Computed values

Within r2SCAN meta-GGA, monoclinic silver copper scandium fluoride (AgCuScF6) (No. 15) is found to have a r.m.s. amplitude of vibration of scandium parallel to the a axis at 298 K of 0.117 angstrom, an rms displacement of Sc along the b axis at 298 K of 0.111 angstrom, a √⟨u_c²⟩ of Sc at 298 K of 0.149 angstrom, a r.m.s. amplitude of vibration of fluorine parallel to the a axis at 298 K of 0.154 angstrom, an rms displacement of F along the b axis at 298 K of 0.148 angstrom and a √⟨u_c²⟩ of F at 298 K of 0.171 angstrom. HfFeSi (Pnma) was studied in r2SCAN meta-GGA, where its r.m.s. amplitude of vibration of silicon parallel to the a axis at 298 K equals 0.062 angstrom, its rms displacement of Si along the b axis at 298 K equals 0.061 angstrom and its √⟨u_c²⟩ of Si at 298 K equals 0.069 angstrom. monoclinic ordered CaHf0.5Ti0.5O3 (No. 14) was studied in r2SCAN meta-GGA, where its r.m.s. amplitude of vibration of titanium parallel to the a axis at 298 K equals 0.062 angstrom, its rms displacement of Ti along the b axis at 298 K equals 0.061 angstrom, its √⟨u_c²⟩ of Ti at 298 K equals 0.061 angstrom, its r.m.s. amplitude of vibration of oxygen parallel to the a axis at 298 K equals 0.078 angstrom, its rms displacement of O along the b axis at 298 K equals 0.079 angstrom and its √⟨u_c²⟩ of O at 298 K equals 0.080 angstrom. Within r²SCAN+U, monoclinic Mo2O16P4Sr (No. 14) is found to have a r.m.s. amplitude of vibration of phosphorus parallel to the a axis at 298 K of 0.076 angstrom, an rms displacement of P along the b axis at 298 K of 0.073 angstrom, a √⟨u_c²⟩ of P at 298 K of 0.071 angstrom, a r.m.s. amplitude of vibration of oxygen parallel to the a axis at 298 K of 0.107 angstrom, an rms displacement of O along the b axis at 298 K of 0.106 angstrom and a √⟨u_c²⟩ of O at 298 K of 0.101 angstrom. Within r²SCAN+U, LiU3O8 (Amm2) is found to have a r.m.s. amplitude of vibration of oxygen parallel to the a axis at 298 K of 0.103 angstrom, an rms displacement of O along the b axis at 298 K of 0.096 angstrom and a √⟨u_c²⟩ of O at 298 K of 0.095 angstrom. CrAsS3 (Pnma) was studied in r²SCAN+rVV10, where its r.m.s. amplitude of vibration of chromium parallel to the a axis at 298 K equals 0.101 angstrom, its rms displacement of Cr along the b axis at 298 K equals 0.074 angstrom, its √⟨u_c²⟩ of Cr at 298 K equals 0.096 angstrom, its r.m.s. amplitude of vibration of arsenic parallel to the a axis at 298 K equals 0.122 angstrom, its rms displacement of As along the b axis at 298 K equals 0.095 angstrom and its √⟨u_c²⟩ of As at 298 K equals 0.149 angstrom. Within r2SCAN meta-GGA, trigonal manganese(II) hexacyanoruthenate(II) (Mn2Ru(CN)6) (No. 162) is found to have a √⟨u_c²⟩ of Mn at 298 K of 0.099 angstrom, a u_rms,⊥c(Mn, 298 K) of 0.097 angstrom, a √⟨u_c²⟩ of Ru at 298 K of 0.070 angstrom, a u_rms,⊥c(Ru, 298 K) of 0.085 angstrom, a √⟨u_c²⟩ of C at 298 K of 0.092 angstrom and a u_rms,⊥c(C, 298 K) of 0.102 angstrom. monoclinic lanthanum orthoniobate (LaNbO4) (No. 13) was studied in r2SCAN meta-GGA, where its r.m.s. amplitude of vibration of lanthanum parallel to the a axis at 298 K equals 0.067 angstrom, its rms displacement of La along the b axis at 298 K equals 0.068 angstrom, its √⟨u_c²⟩ of La at 298 K equals 0.067 angstrom, its r.m.s. amplitude of vibration of niobium parallel to the a axis at 298 K equals 0.063 angstrom, its rms displacement of Nb along the b axis at 298 K equals 0.068 angstrom and its √⟨u_c²⟩ of Nb at 298 K equals 0.058 angstrom.